Calculated properties

monoclinic LaY2Cu2Al7 (C2/m), neutral antisite lanthanum on the aluminum sublattice (La_Al) (6-fold site), supercell size: 36 atoms, reference: pure elements by PBEsol → defect formation enthalpy ΔH_f 2.9 eV
monoclinic Sr3Ag2Ga7 (C2/m), neutral antisite silver on the gallium sublattice (Ag_Ga) (site 1 of 3), supercell size: 36 atoms, reference: pure elements by r2SCAN → defect formation enthalpy ΔH_f 0.4 eV
rhombohedral Ta2NbFe9 (R-3m), neutral iron vacancy (V_Fe) (site 2 of 3), supercell size: 36 atoms, reference: pure elements by PBEsol → defect formation enthalpy ΔH_f 2.0 eV
hexagonal Hf4SnC2As (P-6m2), neutral carbon vacancy (V_C), supercell size: 32 atoms, reference: pure elements by PET-MAD-S 1.6 (machine-learned potential) → defect formation enthalpy ΔH_f 3.4 eV
monoclinic Ti2Pt2Se7Te (Pm), neutral antisite platinum on the titanium sublattice (Pt_Ti) (site 2 of 2), supercell size: 24 atoms, reference: pure elements by PBEsol (remark: doubtful: it includes the strain energy of another functional's geometry) → defect formation enthalpy ΔH_f 2.9 eV
tetragonal Hf4NbN4 (I4/m), neutral antisite hafnium on the niobium sublattice (Hf_Nb), supercell size: 36 atoms, reference: pure elements by PET-MAD-S 1.6 (machine-learned potential) → defect formation enthalpy ΔH_f -0.6 eV
triclinic Pt4S2Se3Te3 (P1), neutral antisite tellurium on the platinum sublattice (Te_Pt) (next to 2 S and 4 Te), supercell size: 24 atoms, reference: pure elements by LDA (remark: doubtful: it includes the strain energy of another functional's geometry) → defect formation enthalpy ΔH_f 1.2 eV
rhombohedral Pt2AgSn4 (R-3m), neutral antisite platinum on the tin sublattice (Pt_Sn) (6-fold site), supercell size: 28 atoms, reference: pure elements by r2SCAN (remark: doubtful: it includes the strain energy of another functional's geometry) → defect formation enthalpy ΔH_f 0.8 eV
trigonal Ge6SSe4Te (P3m1), neutral antisite selenium on the germanium sublattice (Se_Ge) (site 6 of 6), supercell size: 48 atoms, reference: pure elements by HSE06 (remark: doubtful: it includes the strain energy of another functional's geometry) → defect formation enthalpy ΔH_f 2.2 eV
Co2PtNi (P4/mmm), neutral C interstitial, 32-atom cell, from the pure elements by SevenNet-0 (machine-learned potential) → defect formation enthalpy ΔH_f 0.6 eV
orthorhombic PdCuSn4 (Fmmm), neutral tin vacancy (V_Sn), supercell size: 24 atoms, reference: pure elements by HSE06 (remark: doubtful: it includes the strain energy of another functional's geometry) → defect formation enthalpy ΔH_f 0.4 eV
cubic WPt12 (Im-3), neutral hydrogen interstitial (H_i), W-rich limit, 26-atom supercell by r2SCAN → defect formation enthalpy ΔH_f 0.2 eV